Simulation summary

With HSE06-D3(BJ)//r2SCAN+rVV10, we obtain for methoxo(methyl)bis(methylcyclopentadienyl)hafnium adsorbed on a full inhibitor layer of bis(dimethylamino)dimethylsilane (bound by SiMe2(NMe2)2 + H* → SiC4H12N* + C2H7N; 2.1 per nm²) on amorphous SiO2 surface bearing 4.1 OH groups per nm² (1.45 nm² cell) (remark: not checked against measurements; one patch of a glass that a learned potential made; the slab has a lower form) an adsorption energy for molecular (undissociated) adsorption, negative if favourable of -1.01 eV.
Calculations on RuO4 adsorbed on a full inhibitor layer of benzotriazole (bound by benzotriazole → C6H5N3*; 1.9 per nm²) on clean (0001) facet of Ru (1.57 nm² cell) with r2SCAN+rVV10 (remark: not checked against measurements) yield an adsorption energy for molecular (undissociated) adsorption, negative if favourable of -3.82 eV.
Calculations on (cyclopentadienyl)trimethoxohafnium adsorbed on a full inhibitor layer of (dimethylamino)trimethylsilane (bound by SiMe3(NMe2) → SiC5H14N* + ½ H2; 2.0 per nm²), less one molecule per cell, on clean (110) facet of W (1.48 nm² cell) with optB88-vdW//r2SCAN+rVV10 (remark: not checked against measurements) yield an adsorption energy for molecular (undissociated) adsorption, negative if favourable of -2.90 eV.
With rev-vdW-DF2//r2SCAN+rVV10, we obtain for tricarbonyl(2,3-dimethylbutadiene)ruthenium adsorbed on a full inhibitor layer of acetylacetone (enol) (bound by Hacac + NH2* → C5H7O2* + NH3; 3.4 per nm²), less one molecule per cell, on amorphous Si3N4 surface with 4.3 NH2 nm⁻² and 4.3 NH nm⁻² (1.16 nm² cell) (remark: not checked against measurements; one patch of a glass that a learned potential made; the slab has a lower form) an adsorption energy for molecular (undissociated) adsorption, negative if favourable of -0.71 eV.